Relaxed structures from a DFT study of interstitial Ca at the 90° Shockley partial in Si (Fd-3m)

They can include metastable forms and reference structures, such as a clean host or a free molecule. Learned potentials proposed many of the starting structures, and made any amorphous part.

The defect in the dipole's cell (CaSi576, charge +1, net moment 1 μB), relaxed in r2SCAN:
577
Lattice="18.8602 -18.9094 0.0129 21.0645 18.9094 -0.0214 0 0 15.3992" pbc="T T T"
Si 19.646 -16.15 0.018
Si 21.834 -15.348 0.018
Si 15.077 -12.993 0.014
Si 21.74 -12.992 0.013
Si 17.297 -12.204 0.016
Si 23.925 -12.163 0.012
Si 10.559 -9.84 0.014
Si 17.257 -9.842 0.012
Si 23.896 -9.822 0.009
Si 19.48 -9.063 0.011
Si 19.499 -6.707 0.012
Si 26.121 -6.7 0.002
Si 8.261 -5.878 0.009
Si 15.069 -5.893 0.005
Si 21.722 -5.927 0.01
Si 28.337 -5.934 0.023
Si 21.804 -3.576 0.012
Si 28.382 -3.584 0.036
Si 15.163 -3.529 0.004
Si 3.684 -2.756 0.019
Si 17.433 -2.759 0.006
Si 24.03 -2.809 0.009
Si 17.729 -0.41 0.013
Si 1.091 0.397 0.029
Si 19.962 0.396 -0.004
Si 20.256 2.743 0.007
Si 34.04 2.706 0.016
Si 7.343 2.791 0.001
Si 13.746 2.894 0.017
Si 22.502 3.547 0.007
Si 15.956 3.604 0.008
Si 36.245 3.552 0.004
Si 16.018 5.939 0.01
Si 22.618 5.905 0.004
Si 29.372 5.936 0.018
Si 18.229 6.706 0.004
Si 24.859 6.687 0.006
Si 31.638 6.673 -0.002
Si 11.644 9.062 -0.008
Si 18.252 9.052 0.006
Si 24.895 9.053 0.003
Si 13.85 9.824 0.027
Si 20.459 9.847 -0.001
Si 27.129 9.838 0.012
Si 20.426 12.202 -0.003
Si 27.105 12.212 0
Si 16.029 12.924 -0.009
Si 22.634 12.995 -0.005
Si 22.541 15.353 -0.008
Si 18.119 16.128 -0.01
Si 3.355 -0.397 0.08
Si 7.633 0.429 0.07
Si 29.348 3.572 0.053
Si 13.829 12.158 0.06
Si 30.609 -2.859 0.152
Si 13.348 0.613 0.263
Si 31.299 -0.656 0.692
Si 11.136 0.618 1.255
Si 33.446 -0.623 1.699
Si 11.719 -3.421 1.805
Si 10.58 2.869 1.76
Si 16.334 -16.146 1.944
Si 18.534 -15.345 1.944
Si 18.425 -12.99 1.938
Si 25.026 -12.959 1.923
Si 13.907 -12.246 1.937
Si 20.632 -12.202 1.937
Si 13.895 -9.855 1.929
Si 20.592 -9.848 1.933
Si 27.186 -9.82 1.908
Si 16.133 -9.062 1.939
Si 22.8 -9.052 1.935
Si 29.404 -9.096 1.927
Si 9.435 -9.031 1.943
Si 29.397 -6.775 1.935
Si 16.16 -6.687 1.942
Si 22.818 -6.706 1.933
Si 9.437 -6.629 1.929
Si 18.404 -5.913 1.939
Si 25.033 -5.928 1.928
Si 11.688 -5.819 1.869
Si 18.501 -3.552 1.943
Si 25.109 -3.581 1.932
Si 4.836 -3.532 1.948
Si 33.769 -2.924 1.939
Si 20.745 -2.763 1.937
Si 14.054 -2.701 1.909
Si 27.558 -0.465 1.899
Si 21 -0.41 1.928
Si 23.248 0.398 1.904
Si 37.729 0.405 1.922
Si 23.602 2.741 1.923
Si 4.079 2.761 1.933
Si 16.968 2.754 1.938
Si 32.752 3.4 1.921
Si 19.194 3.544 1.936
Si 25.887 3.513 1.944
Si 6.23 3.608 1.905
Si 12.715 3.73 1.922
Si 32.733 5.815 1.921
Si 19.3 5.898 1.93
Si 25.985 5.886 1.923
Si 12.737 6.037 1.931
Si 14.952 6.738 1.936
Si 21.523 6.697 1.93
Si 8.344 6.767 1.862
Si 28.268 9.049 1.939
Si 14.955 9.066 1.947
Si 21.558 9.057 1.927
Si 17.157 9.84 1.931
Si 23.782 9.849 1.926
Si 17.124 12.181 1.932
Si 23.758 12.213 1.923
Si 19.314 12.984 1.924
Si 25.981 13.012 1.926
Si 19.22 15.334 1.918
Si 21.403 16.141 1.917
Si 21.096 18.5 1.928
Si 31.591 -6.011 2.022
Si 27.325 -2.814 1.957
Si 7.06 -2.703 1.956
Si 14.527 -0.373 2.009
Si 4.485 0.415 2
Si 16.743 0.4 1.963
Si 30.406 2.664 2.029
Si 28.243 6.654 1.975
Si 31.579 -3.682 2.1
Si 6.797 -0.337 2.106
Si 29.85 0.31 2.368
Si 11.235 -0.34 3.461
Si 34.287 0.351 3.714
Si 9.471 3.684 3.695
Si 26.086 -9.074 3.84
Si 12.778 -9.027 3.845
Si 12.791 -6.629 3.824
Si 10.659 -2.646 3.753
Si 24.281 -0.418 3.824
Si 36.59 -0.42 3.793
Si 1.113 0.405 3.848
Si 26.494 0.382 3.787
Si 33.993 2.713 3.83
Si 13.687 2.783 3.828
Si 36.218 3.537 3.834
Si 22.63 5.904 3.849
Si 9.452 6.009 3.764
Si 24.875 6.691 3.849
Si 24.913 9.065 3.846
Si 20.417 12.191 3.849
Si 27.149 12.259 3.846
Si 22.623 12.984 3.847
Si 22.523 15.34 3.842
Si 18.116 16.141 3.842
Si 19.653 -16.147 3.869
Si 21.838 -15.343 3.87
Si 15.069 -13.007 3.858
Si 21.736 -12.993 3.862
Si 17.292 -12.213 3.861
Si 23.928 -12.197 3.858
Si 10.551 -9.864 3.861
Si 23.887 -9.855 3.856
Si 17.261 -9.85 3.859
Si 19.485 -9.065 3.858
Si 19.512 -6.707 3.857
Si 26.084 -6.748 3.853
Si 28.299 -6.045 3.856
Si 15.05 -5.871 3.864
Si 21.735 -5.914 3.857
Si 8.324 -5.799 3.863
Si 28.316 -3.737 3.868
Si 21.832 -3.561 3.854
Si 34.83 -3.626 3.894
Si 15.12 -3.495 3.871
Si 8.313 -3.385 3.853
Si 3.658 -2.766 3.864
Si 24.056 -2.769 3.851
Si 17.409 -2.747 3.87
Si 3.342 -0.405 3.87
Si 17.707 -0.398 3.928
Si 13.43 0.426 3.901
Si 19.97 0.393 3.886
Si 20.268 2.743 3.858
Si 26.989 2.703 3.879
Si 7.298 2.894 3.856
Si 22.516 3.541 3.853
Si 15.904 3.554 3.858
Si 29.366 5.827 3.91
Si 15.995 5.906 3.86
Si 31.614 6.642 3.853
Si 18.211 6.684 3.854
Si 11.644 6.773 3.852
Si 18.241 9.034 3.853
Si 11.638 9.094 3.86
Si 13.855 9.817 3.878
Si 20.448 9.836 3.853
Si 27.151 9.869 3.857
Si 13.84 12.141 3.913
Si 16.024 12.943 3.867
Si 30.455 -2.881 4.033
Si 29.319 3.425 3.976
Si 7.709 0.604 4.122
Si 29.888 -0.643 4.575
Si 9.911 0.61 5.123
Si 27.665 -0.619 5.532
Si 10.448 2.853 5.627
Si 11.708 -3.433 5.738
Si 33.415 -0.44 5.723
Si 37.712 0.397 5.71
Si 8.358 6.747 5.714
Si 21.114 18.508 5.745
Si 16.305 -16.155 5.785
Si 18.513 -15.356 5.791
Si 18.416 -12.998 5.789
Si 25.025 -12.945 5.796
Si 13.943 -12.204 5.782
Si 20.624 -12.21 5.788
Si 20.585 -9.855 5.786
Si 13.914 -9.829 5.769
Si 27.192 -9.83 5.761
Si 22.792 -9.064 5.78
Si 29.397 -9.066 5.795
Si 9.432 -9.043 5.787
Si 16.149 -9.049 5.781
Si 16.175 -6.683 5.778
Si 22.808 -6.719 5.783
Si 29.392 -6.744 5.804
Si 9.435 -6.643 5.784
Si 31.597 -6.004 5.847
Si 18.418 -5.91 5.781
Si 25.018 -5.949 5.777
Si 11.68 -5.83 5.762
Si 18.522 -3.553 5.78
Si 25.073 -3.614 5.781
Si 4.822 -3.549 5.779
Si 27.282 -2.903 5.773
Si 20.77 -2.758 5.781
Si 33.703 -2.802 5.787
Si 7.03 -2.707 5.769
Si 14.013 -2.695 5.819
Si 21.058 -0.41 5.79
Si 4.326 0.409 5.82
Si 16.578 0.407 5.849
Si 23.296 0.399 5.774
Si 16.954 2.748 5.786
Si 23.602 2.747 5.78
Si 4.084 2.772 5.782
Si 19.189 3.537 5.779
Si 25.872 3.53 5.782
Si 32.86 3.514 5.784
Si 6.24 3.63 5.8
Si 12.661 3.585 5.754
Si 12.705 5.93 5.762
Si 19.298 5.895 5.778
Si 25.977 5.895 5.778
Si 32.787 5.887 5.774
Si 14.917 6.697 5.785
Si 21.525 6.687 5.775
Si 28.232 6.666 5.806
Si 14.937 9.037 5.801
Si 21.559 9.047 5.774
Si 28.263 9.052 5.784
Si 17.147 9.81 5.779
Si 23.783 9.835 5.773
Si 17.125 12.15 5.777
Si 23.754 12.2 5.768
Si 19.308 12.983 5.772
Si 25.974 12.997 5.769
Si 19.221 15.34 5.77
Si 21.408 16.145 5.768
Si 31.575 -3.681 5.908
Si 6.533 -0.373 5.881
Si 14.258 -0.334 5.948
Si 30.637 2.682 5.885
Si 31.234 0.377 6.185
Si 9.816 -0.371 7.308
Si 26.76 0.337 7.544
Si 10.409 -2.679 7.595
Si 24.44 -0.417 7.644
Si 34.522 0.371 7.603
Si 9.467 3.676 7.587
Si 9.443 5.999 7.641
Si 19.648 -16.149 7.715
Si 21.835 -15.348 7.717
Si 15.074 -12.994 7.712
Si 21.741 -12.991 7.712
Si 17.296 -12.202 7.715
Si 23.925 -12.162 7.712
Si 10.551 -9.859 7.714
Si 17.26 -9.838 7.711
Si 23.897 -9.822 7.708
Si 19.486 -9.055 7.711
Si 12.786 -9.049 7.696
Si 26.104 -9.04 7.686
Si 12.813 -6.664 7.673
Si 19.512 -6.696 7.711
Si 26.121 -6.701 7.702
Si 8.261 -5.88 7.708
Si 15.067 -5.896 7.704
Si 21.739 -5.907 7.709
Si 28.333 -5.933 7.724
Si 28.375 -3.587 7.734
Si 34.807 -3.639 7.688
Si 8.187 -3.507 7.697
Si 15.163 -3.531 7.704
Si 21.84 -3.55 7.71
Si 3.685 -2.756 7.718
Si 17.435 -2.759 7.704
Si 24.072 -2.757 7.703
Si 17.733 -0.41 7.711
Si 36.732 -0.415 7.661
Si 1.097 0.398 7.726
Si 19.97 0.395 7.691
Si 20.262 2.743 7.706
Si 27.025 2.695 7.667
Si 34.021 2.706 7.709
Si 7.343 2.791 7.7
Si 13.744 2.895 7.716
Si 29.331 3.438 7.74
Si 22.513 3.542 7.705
Si 15.953 3.605 7.707
Si 36.23 3.551 7.701
Si 29.367 5.835 7.718
Si 16.017 5.94 7.709
Si 22.622 5.9 7.703
Si 31.612 6.65 7.697
Si 11.647 6.74 7.683
Si 18.229 6.706 7.703
Si 24.865 6.679 7.705
Si 24.897 9.046 7.702
Si 11.643 9.062 7.691
Si 18.252 9.051 7.705
Si 13.847 9.826 7.728
Si 20.459 9.846 7.698
Si 27.13 9.831 7.709
Si 20.427 12.201 7.695
Si 27.106 12.207 7.698
Si 16.02 12.935 7.69
Si 22.634 12.994 7.693
Si 22.543 15.352 7.691
Si 18.104 16.13 7.69
Si 3.359 -0.397 7.778
Si 7.633 0.429 7.77
Si 13.824 12.16 7.762
Si 30.588 -2.851 7.864
Si 13.344 0.614 7.962
Si 31.129 -0.608 8.376
Si 11.134 0.619 8.955
Si 33.344 -0.611 9.359
Si 11.718 -3.422 9.504
Si 10.579 2.869 9.46
Si 16.336 -16.146 9.634
Si 18.535 -15.343 9.64
Si 18.427 -12.988 9.635
Si 25.026 -12.96 9.622
Si 13.902 -12.25 9.635
Si 20.634 -12.199 9.635
Si 13.894 -9.858 9.627
Si 20.596 -9.844 9.632
Si 27.185 -9.82 9.607
Si 16.133 -9.062 9.637
Si 29.403 -9.097 9.627
Si 9.433 -9.035 9.639
Si 22.803 -9.046 9.634
Si 29.396 -6.777 9.633
Si 16.162 -6.687 9.64
Si 22.826 -6.697 9.632
Si 9.436 -6.632 9.628
Si 18.408 -5.91 9.637
Si 25.04 -5.915 9.627
Si 11.686 -5.82 9.567
Si 25.125 -3.564 9.628
Si 4.837 -3.532 9.646
Si 18.508 -3.548 9.64
Si 33.743 -2.902 9.63
Si 20.756 -2.757 9.63
Si 14.053 -2.701 9.607
Si 21.029 -0.406 9.611
Si 27.602 -0.434 9.583
Si 23.295 0.39 9.559
Si 37.733 0.406 9.6
Si 23.62 2.737 9.62
Si 4.08 2.761 9.632
Si 16.967 2.754 9.636
Si 32.739 3.392 9.624
Si 19.193 3.543 9.631
Si 25.913 3.497 9.613
Si 6.231 3.608 9.604
Si 12.714 3.73 9.622
Si 32.727 5.807 9.616
Si 19.301 5.897 9.629
Si 25.991 5.873 9.62
Si 12.736 6.037 9.631
Si 14.952 6.737 9.635
Si 21.524 6.695 9.626
Si 8.344 6.767 9.562
Si 28.269 9.038 9.634
Si 14.955 9.065 9.646
Si 21.559 9.055 9.626
Si 17.156 9.84 9.628
Si 23.782 9.847 9.623
Si 17.124 12.181 9.623
Si 23.759 12.212 9.621
Si 19.314 12.984 9.62
Si 25.981 13.011 9.623
Si 19.219 15.334 9.61
Si 21.403 16.141 9.612
Si 21.099 18.5 9.619
Si 31.587 -6.008 9.726
Si 27.34 -2.789 9.659
Si 7.06 -2.704 9.655
Si 14.525 -0.373 9.706
Si 4.487 0.415 9.699
Si 16.741 0.4 9.657
Si 30.39 2.652 9.725
Si 28.25 6.64 9.651
Si 31.564 -3.681 9.799
Si 6.798 -0.337 9.806
Si 29.793 0.353 10.034
Si 11.234 -0.34 11.161
Si 34.306 0.344 11.343
Si 26.463 0.393 11.438
Si 9.47 3.684 11.395
Si 26.087 -9.072 11.539
Si 12.779 -9.025 11.544
Si 12.792 -6.627 11.522
Si 24.053 -2.769 11.546
Si 10.659 -2.646 11.452
Si 24.259 -0.416 11.518
Si 36.605 -0.42 11.469
Si 1.113 0.405 11.541
Si 34.011 2.707 11.51
Si 13.687 2.783 11.527
Si 22.515 3.54 11.54
Si 36.23 3.538 11.529
Si 22.63 5.903 11.547
Si 9.451 6.008 11.464
Si 31.617 6.648 11.547
Si 24.874 6.691 11.538
Si 18.241 9.033 11.55
Si 24.912 9.066 11.543
Si 27.149 9.87 11.548
Si 20.418 12.191 11.546
Si 27.148 12.26 11.543
Si 22.624 12.984 11.544
Si 22.524 15.34 11.538
Si 18.121 16.139 11.533
Si 19.654 -16.147 11.566
Si 21.838 -15.342 11.568
Si 15.072 -13.006 11.553
Si 21.736 -12.993 11.561
Si 17.294 -12.212 11.558
Si 23.928 -12.196 11.556
Si 10.552 -9.859 11.56
Si 23.888 -9.854 11.555
Si 17.262 -9.849 11.557
Si 19.486 -9.064 11.557
Si 19.512 -6.706 11.556
Si 26.084 -6.745 11.551
Si 28.301 -6.045 11.555
Si 15.051 -5.869 11.562
Si 21.734 -5.913 11.555
Si 8.324 -5.798 11.561
Si 28.316 -3.737 11.563
Si 21.829 -3.56 11.552
Si 34.834 -3.63 11.565
Si 15.121 -3.494 11.568
Si 8.312 -3.384 11.552
Si 3.659 -2.766 11.562
Si 17.411 -2.746 11.565
Si 3.343 -0.405 11.567
Si 17.708 -0.397 11.618
Si 13.431 0.426 11.599
Si 19.973 0.393 11.565
Si 20.267 2.743 11.553
Si 26.988 2.708 11.578
Si 7.298 2.893 11.556
Si 15.904 3.553 11.557
Si 29.364 5.848 11.607
Si 15.995 5.905 11.559
Si 18.212 6.684 11.552
Si 11.644 6.773 11.552
Si 11.638 9.092 11.559
Si 13.857 9.813 11.578
Si 20.448 9.835 11.55
Si 13.843 12.136 11.608
Si 16.026 12.94 11.557
Si 30.447 -2.861 11.741
Si 29.323 3.45 11.66
Si 7.708 0.604 11.822
Si 29.89 -0.601 12.259
Si 9.91 0.609 12.824
Si 27.547 -0.659 13.188
Si 10.448 2.853 13.327
Si 11.71 -3.43 13.437
Si 33.568 -0.482 13.386
Si 37.718 0.397 13.397
Si 8.358 6.748 13.414
Si 21.119 18.508 13.439
Si 16.311 -16.156 13.482
Si 18.517 -15.356 13.49
Si 18.416 -12.999 13.487
Si 25.025 -12.945 13.495
Si 13.955 -12.196 13.48
Si 20.624 -12.211 13.487
Si 20.582 -9.858 13.485
Si 13.918 -9.823 13.468
Si 27.193 -9.829 13.46
Si 22.79 -9.069 13.479
Si 29.399 -9.067 13.495
Si 9.434 -9.036 13.485
Si 16.151 -9.048 13.48
Si 16.174 -6.682 13.476
Si 22.8 -6.725 13.482
Si 29.396 -6.744 13.502
Si 9.436 -6.637 13.483
Si 25.01 -5.96 13.477
Si 31.603 -6.008 13.542
Si 18.415 -5.912 13.48
Si 11.682 -5.826 13.461
Si 18.515 -3.555 13.478
Si 25.05 -3.627 13.479
Si 4.821 -3.549 13.478
Si 27.264 -2.941 13.476
Si 20.76 -2.763 13.477
Si 33.73 -2.843 13.479
Si 7.03 -2.706 13.469
Si 14.015 -2.694 13.517
Si 21.026 -0.414 13.483
Si 4.323 0.408 13.52
Si 16.582 0.406 13.545
Si 23.249 0.406 13.451
Si 16.955 2.748 13.485
Si 30.696 2.75 13.544
Si 4.083 2.772 13.481
Si 23.581 2.752 13.479
Si 19.189 3.537 13.476
Si 25.843 3.548 13.456
Si 32.922 3.533 13.478
Si 6.239 3.63 13.499
Si 12.662 3.584 13.454
Si 12.705 5.929 13.462
Si 19.298 5.895 13.477
Si 25.969 5.91 13.477
Si 32.799 5.905 13.467
Si 14.918 6.694 13.485
Si 21.524 6.688 13.472
Si 28.221 6.692 13.489
Si 14.939 9.034 13.5
Si 21.558 9.048 13.473
Si 28.26 9.073 13.481
Si 17.148 9.809 13.476
Si 23.782 9.837 13.47
Si 17.128 12.149 13.471
Si 23.753 12.201 13.467
Si 19.311 12.982 13.47
Si 25.973 12.997 13.468
Si 19.224 15.339 13.463
Si 21.41 16.145 13.465
Si 31.585 -3.683 13.592
Si 6.531 -0.372 13.582
Si 14.262 -0.334 13.646
Si 31.439 0.366 13.777
Si 9.816 -0.37 15.008
Ca 29.129 0.806 15.089
Si 10.41 -2.678 15.295
Si 26.49 0.302 15.277
Si 34.568 0.375 15.31
Si 9.467 3.676 15.287
Si 9.443 5.999 15.341
Si 12.794 -9.04 15.396
Si 26.105 -9.041 15.385
Si 12.816 -6.658 15.373
Si 34.828 -3.654 15.391
Si 8.187 -3.505 15.397
Si 24.26 -0.468 15.363
Si 36.768 -0.414 15.363
Si 26.937 2.734 15.369
Si 11.648 6.739 15.383
